Simulation summary

Crystal, Space group, Method, Remark, Result
Pt3Cu2Zn4, C2/m, DFT-r2SCAN, -, N_5d(EF) of Pt in states/(eV·Pt atom) 0.25; N_3d(EF) of Cu in states/(eV·Cu atom) 0.098; N_3d(EF) of Zn in states/(eV·Zn atom) 0.009
Tl4Dy3TmS8, R-3m, r2SCAN+rVV10 shifted to the HSE06 gap, 4f levels left out, calculated absorption onset energy minus bandgap 1.30 eV; threshold energy for direct absorption of 10 per micrometer 3.72 eV; absorption coefficient at 589 nm from direct transitions 0.00 per μm; photovoltaic efficiency limit of a 0.5 μm film from direct optical transitions 1.4 %
PtGeSb, P2_1/c, DFT-r2SCAN, "metallic, and in good metals electrons carry most of the heat", B/G ratio 1.69; vl 4.57 km/s; transverse sound velocity 2.63 km/s; average acoustic velocity 2.92 km/s; Debye temperature TD 317 K; minimum phonon thermal conductivity 0.73 W/m-K
Ca5La, P4/mmm, DFT-r2SCAN, -, total magnetic moment per atom 0.28 μB per atom
Y2Ir3Si5, Ibam, DFT-r2SCAN, -, principal component of the electric field gradient at the yttrium site 3.92 ×10²¹ V/m²; ηQ(Y) 0.65
NaScPuBr6, P-31c, r2SCAN+U, -, saturation magnetization 0.24 T
Cu4GeP10, R3m, DFT-r2SCAN, -, Cu 3d PDOS per atom integrated over occupied states 9.7; Cu 3d-band center vs. VBM (occupied states) -2.87 eV; Ge 4s PDOS per atom integrated over occupied states 1.7; Ge 4s-band center vs. VBM (occupied states) -7.63 eV; Ge 4p PDOS per atom integrated over occupied states 2.3; Ge 4p-band center vs. VBM (occupied states) -3.36 eV
Ba3Pd2As4, C2/m, r2SCAN+rVV10, -, Ba 5p PDOS per atom integrated over occupied states 6.0; Ba 5p-band center vs. EF (occupied states) -13.33 eV; Pd 4d PDOS per atom integrated over occupied states 9.5; Pd 4d-band center vs. EF (occupied states) -2.77 eV; As 4s PDOS per atom integrated over occupied states 1.7; As 4s-band center vs. EF (occupied states) -10.73 eV
C14H12N6S2, P-1, r2SCAN+rVV10, -, S 3p PDOS per atom integrated over occupied states 3.8; S 3p-band center vs. VBM (occupied states) -3.83 eV
C4H6ClN3Zn, P2_1/c, r2SCAN+rVV10, -, electron effective mass along a direction 5° from [101] 2.4 m_0; b-axis electron effective mass 4.4 m_0; electron effective mass along a direction 21° from [10−1] 11 m_0
YMnNiC2, I-4m2, DFT-r2SCAN, -, 450 nm reflectance 44 %; 550 nm reflectance 51 %; 633 nm reflectance 48 %; 650 nm reflectance 49 %
PbPdTeO6, P-31c, DFT-r2SCAN, -, absolute value of eQV_zz/h at the oxygen nucleus 8.36 MHz; O NQR frequency ν_NQR (highest line) 2.42 MHz
Mg11In9Ga4, Cmmm, DFT-r2SCAN, -, ΔHf -0.11 eV/atom
Fr3CeF6, C2/m, DFT-HSE06, -, calculated Eg^dir 3.02 eV
HfAuZn3, Pnma, DFT-r2SCAN, -, ρλ along the worst axis 29.9 ×10⁻¹⁶ Ω m²
Ga2AsS4, P4/nnc, DFT-r2SCAN, -, mean Bader effective charge QB of Ga 1.31 e; mean Bader effective charge QB of As 0.68 e; mean Bader effective charge QB of S -0.83 e
Cs2KMn3F12, C2/c, r2SCAN+U, -, Cs 5p PDOS per atom integrated over occupied states 6.0; Cs 5p-band center vs. VBM (occupied states) -6.31 eV; K 3p PDOS per atom integrated over occupied states 6.0; K 3p-band center vs. VBM (occupied states) -11.16 eV; Mn 3d PDOS per atom integrated over occupied states 4.8; Mn 3d-band center vs. VBM (occupied states) -3.66 eV
Na2CdRhF8, Cmmm, DFT-HSE06, -, largest magnitude of the magnetisation integrated over one Rh-centred atomic sphere 0.62 μB
NbCo2Rh, P4/mmm, DFT-r2SCAN, -, unscreened Drude plasma frequency ħω_p 4.31 eV; lowest unscreened intraband plasma energy over electric-field directions 4.03 eV; lowest plasmon excitation energy 13.87 eV; absorptance averaged over the solar spectrum in the opaque limit 38 %; daylight transmission at 10 nm thickness 7 %; spectral width of the hyperbolic regime 0.00 eV
Ni5Te2O12, C2, r2SCAN+U, -, ΔHf -1.08 eV/atom
Sn3S, Pmm2, r2SCAN+rVV10, -, "Drude plasma energy ħΩ_p 5.61 eV; √⟨v_F²⟩ 9.69 ×10⁵ m/s; figure of merit ρ0λ 16.3 ×10⁻¹⁶ Ω m²; lowest plasma frequency ωp 5.31 eV; ωp,max 6.13 eV; resistivity × MFP along the best axis 15.8 ×10⁻¹⁶ Ω m²"
Al2Se3, Pnma, DFT-r2SCAN, -, c-axis hole effective mass 1.0 m_0; hole eff. mass (a direction) 1.8 m_0; hole effective mass along [010] 1.9 m_0
TiPd2Al3, P4/mmm, DFT-r2SCAN, -, real permittivity ε′ at 633 nm -5.3; imaginary part of the dielectric function at 633 nm 16
CaGeSi, R-3m, DFT-r2SCAN, -, interband part of Im ε(ω) at a photon energy of 3 eV 21; interband part of Im ε(ω) at a photon energy of 5 eV 9.0